According to SCAN, cubic Au-Sn compound AuSn (space group Fm-3m) (remark: doubtful: it includes the strain energy of another functional's geometry) has a formation energy of -0.19 eV per atom. Measurements on AuSn (hexagonal, P63/mmc) find a formation enthalpy of -30.5 kJ/mol (298 K).
At the DFT-r2SCAN level, A15 Ti3Ir (space group Pm-3n) shows a formation energy of -0.62 eV per atom.
According to DFT-HSE06, orthorhombic rubidium sodium iodide (Rb3Na2I5) (space group Immm) has a formation energy of -1.58 eV per atom.
According to r2SCAN+D3(BJ), I2BrF (space group C2/m) has a formation energy of -0.66 eV per atom.
According to BEEF-vdW, 2H-NbSe2 (space group P63/mmc) has a formation energy of -0.82 eV per atom.
At the DFT-PBEsol level, BaCaCuIn (space group R3m) shows a formation energy of -0.18 eV per atom.
At the r2SCAN+SOC level, Ta2Pd (space group I4/mmm) shows a formation energy of -0.22 eV per atom.
At the DFT-r2SCAN level, BaSrAu4 (space group P6/mmm) shows a formation energy of -0.81 eV per atom.